Crystal	System	Theory	Remark	Out-of-plane electric field in the film (negative if it opposes the polarization) [MV/cm]
FE Hf₀.₅Zr₀.₅O₂(001) (Pca2_1) between Si-terminated CoSi₂(001) plates with no voltage across them	8 cation planes thick, ordered alloy, fluorite-type CoSi2 strained to fit the film, abrupt single-domain model, polarization counted from cubic fluorite, with 1/2 O added for each outermost cation at its top interface, polarized toward the top interface	PBEsol on r2SCAN+rVV10 geometries	not checked against measurements; the electrode is strained by up to 5.1%	-1.9
ferroelectric t-PbZr₀.₅Ti₀.₅O₃(001) (P4mm) between (001)-oriented chromium plates with no voltage across them	16 cation planes thick, ending in (Zr,Ti)O2 below and PbO above, ordered alloy, bcc Cr strained to fit the film, abrupt single-domain model, polarized away from the top interface	RPBE on r2SCAN+rVV10 geometries	not checked against measurements; sensitive to spin; carriers spilled into the film in r2SCAN+rVV10, so barriers and fields reflect a pinned band edge, not the interface	-0.7
polar o-phase (Pca21) Hf₀.₅Zr₀.₅O₂ (111) layer between two grounded Pt (111) contacts	6 cation planes thick, ordered alloy, fcc Pt strained to fit the film, abrupt single-domain model, polarization counted from cubic fluorite, with Nb in place of all the outermost cations and 1/2 O added for each outermost cation at its top interface, polarized toward the top interface	r2SCAN+rVV10	not checked against measurements; an electrode reconstructed; rough, as the potential in the film isn't linear; the film became distorted at an interface	-3.6
a shorted capacitor of wurtzite AlN (0001) between Pt(111) electrodes	8 cation planes thick, fcc Pt strained to fit the film, single domain, with 1/3 F added for each outermost cation at its top interface, polarized away from the top interface	TASK on r2SCAN+rVV10 geometries	not checked against measurements; an interface reacted	3.0
shorted metal-ferroelectric-metal structure of Pca2_1 Hf₀.₅Zr₀.₅O₂(001) with W(110) as top and bottom electrodes	single-domain ordered alloy 8 cation planes thick, atomically sharp interfaces, body-centered cubic tungsten strained to the film, top contact with scandium replacing every outermost cation and 1/2 oxygen removed per replaced cation, polarization measured from cubic fluorite and directed away from that contact	PBEsol on r2SCAN+rVV10 geometries	not checked against measurements	-2.1
hexagonal wurtzite Al₀.₈₆Sc₀.₁₄N(0001) slab between the V-terminated (111) surfaces of two VN electrodes shorted together	single-domain film of 8 cation layers, zigzag-chain ordering of the minority cation, abrupt interfaces, rocksalt VN coherently strained to the film	RPBE on r2SCAN+rVV10 geometries	not checked against measurements	5.0
shorted capacitor of polar (Pca21) Hf0.5Zr0.5O2 (001) on Ti-ended TiN(111) and under W(110)	8 cation planes thick, ordered alloy, rock-salt TiN and bcc W strained to fit the film, abrupt single-domain model, polarization counted from cubic fluorite, polarized toward the top interface	r2SCAN+rVV10	not checked against measurements	5.5
shorted capacitor of polar (Pca21) Hf0.5Zr0.5O2 (001) on Ti-ended TiN(111) and under Pd(111)	8 cation planes thick, ordered alloy, rock-salt TiN and fcc Pd strained to fit the film, abrupt single-domain model, polarization counted from cubic fluorite, polarized toward the top interface	PBEsol on r2SCAN+rVV10 geometries	not checked against measurements; the top electrode is strained by up to 5.4%	11.9